r2SCAN+rVV10 gives the band of the bend of OH bonded to B (mixed with the B-O stretch of OH bonded to B; one mode per cell) at the reacting site after the step B-O-H* + Hf(NMe2)4 → B-O-Hf(NMe2)3* + HNMe2 (earlier: BCl3 binds at O-H and loses Cl as HCl, then H2O replaces the grafted group's Cl with OH, releasing HCl (twice)) on OH-terminated α-cristobalite SiO2(101) with 4.9 single Si-OH groups per nm² (1.6 nm² cell) (remark: the product may have lower forms) a relative contribution of the named vibration to the band of 31 %.